am-InGaZnO₄, O atom (neighbours Zn at 1.90 Å (which has 4 O), Zn at 1.93 Å (5 O), In at 2.05 Å (5 O)), melt-quench model no. 3, without defects, 1 eV smearing, energy calibration from the experimental ZnO peak position by r2SCAN with half a core hole (remark: such values missed their lab check; a learned potential made the glass) -> onset of the O K-edge absorption (where the cross-section reaches 0.25 Mb) 531.48 eV, centroid of the O K-edge absorption (over 528 to 548 eV) 538.88 eV, peak energy of the O K-edge absorption (1st of 4 peaks) 534.5 eV, peak energy of the O K-edge absorption (2nd of 4 peaks) 536.6 eV, peak energy of the O K-edge absorption (3rd of 4 peaks) 542.0 eV, peak energy of the O K-edge absorption (4th of 4 peaks) 546.2 eV
α-cristobalite SiO₂(101) surface with 4.9 single silanols/nm², etch step (*O)2TiF2 + HCl(g) → (*O)TiClF2 + *OH (HCl breaking the Ti-O back bond; once the site has reacted with 1 HF; Ti in place of the reacting Si atom; the site also has a dative bond to *OH), computational cell spanning 1.63 nm² in the surface plane by rev-vdW-DF2//r2SCAN+rVV10 (remark: r2SCAN+rVV10 missed its lab check on barriers) -> activation barrier (from the adsorbed state) 0.59 eV, transition-state energy (relative to the separated reactants) 0.28 eV, reverse barrier (from an intermediate) 0.24 eV